Computed values

According to HSE, a magnesium substitutional on silicon next to the sodium interstitial (Mg_Si–Na_i) in α-quartz silicon dioxide in P3_221, trigonal (charge 0, spin 1/2, about C1 symmetry, nucleus: Na with 6 O at 2.19 to 2.46 Å, part of the defect, 2.46 Å from the atom with the most spin) has an e²qQ/h for ²³Na of -5.76 MHz, an asymmetry parameter η of 0.40 and a Voronoi spin population of the atom of -0.003 electrons.